Calculations on tetragonal CuZn₂AlTe₄ (I4̄2m) with r²SCAN and r²SCAN+rVV10 yield a static dielectric constant of 10.3.
Calculations on orthorhombic CrSbSe₃ (chromium antimony triselenide) (Pnma) (at T = 600 K) with r²SCAN+rVV10 yield a median group velocity of heat-carrying phonons along the direction of highest thermal conductivity of 1.4 km s⁻¹ and a median phonon lifetime (heat-carrying modes, κ_max direction) of 4.0 ps.
With DFT-HSE06, we obtain for the In 3d5/2 XPS peak of cubic ordered In₀.₈₇₅Al₀.₁₂₅P (F4̄3m) a core-level binding energy referenced to the VBM of 441.03 eV.
With r²SCAN with spin–orbit coupling, we obtain for electrons in Na2HPO3 (P21/c) a S at carrier concentration 1e+18 cm⁻³ and T = 300 K of -603 μV K⁻¹, a S at carrier concentration 1e+19 cm⁻³ and T = 300 K of -405 μV K⁻¹, a S at carrier concentration 1e+20 cm⁻³ and T = 300 K of -212 μV K⁻¹ and a S at carrier concentration 1e+21 cm⁻³ and T = 300 K of -55 μV K⁻¹.